RPBE ΔSCF on r²SCAN+rVV10 geometries predicts that a surface Si atom (bonded to 2 Si and 4 Ti, and to Si of the adsorbate; 0.1 Å above the adsorbate-free surface's top heavy atom) beside reacted SiMe2Cl2 (split into C2H6ClSi (on Si and Ti) and Cl (on Ti)) on clean (001) face of TiSi2 in the C54 structure (surface concentration Γ = 0.64 nm⁻²) (remark: its lab check passed, but had no case like this; the thin slab distorts; the surface is metastable, as it has a lower form; other products may be lower) has a Si 2p3/2 binding energy (referenced to the Fermi level, calibrated to one measured line) of 99.29 eV and a Si 2p3/2 chemical shift referenced to the substrate's own Si 2p3/2 line of 0.21 eV.
HSE06 ΔSCF on r²SCAN+rVV10 geometries gives a surface Si atom (bonded to 3 N, and to O of the adsorbate; 0.2 Å below the adsorbate-free surface's top heavy atom) beside reacted iPrOH (split into C3H7O (on Si) and H (on N)) on bare (0001)-oriented β-Si3N4 surface (surface concentration Γ = 0.67 nm⁻²) (remark: its lab check passed, but had no case like this; the surface is metastable, as it has a lower form; other products may be lower) a Si 2p3/2 core ionization energy (relative to the vacuum level of the surface with no adsorbate, calibrated using one experimental peak) of 107.27 eV and a Si 2p3/2 chemical shift referenced to the substrate's own Si 2p3/2 line of 0.46 eV.
HSE06 ΔSCF on r²SCAN+rVV10 geometries gives a Si atom (bonded to 3 H and N) of intact adsorbed SiH3(NiPr2) on fluorinated monoclinic HfO2(-111) with a surface F density of 18.3 × 10¹⁴ cm⁻² (surface concentration Γ = 0.76 nm⁻²) (remark: its lab check passed, but had no case like this; the surface is metastable, as it has a lower form; a bond of the surface opens) a Si 2p3/2 core ionization energy (relative to the vacuum level of the surface with no adsorbate, calibrated using one experimental peak) of 106.92 eV.
r²SCAN ΔSCF on r²SCAN+rVV10 geometries predicts that a surface Si atom (bonded to 3 Si, and to Hf of the adsorbate; 0.1 Å below the adsorbate-free surface's top heavy atom; one of 2 alike) beside intact adsorbed Hf(NEtMe)4 on bare Si(100), with buckled dimers (p(2×2)) (coverage 0.42 per nm²) (remark: its lab check passed, but had no case like this) has a Si 2p3/2 core ionization energy (relative to the vacuum level of the surface with no adsorbate, calibrated using one experimental peak) of 103.42 eV, a Si 2p3/2 chemical shift referenced to the substrate's own Si 2p3/2 line of -0.82 eV, a Si 2p3/2 CLS in the initial-state approximation, relative to the substrate peak of -0.81 eV and a relaxation contribution to the Si 2p3/2 chemical shift with respect to the substrate peak of -0.01 eV.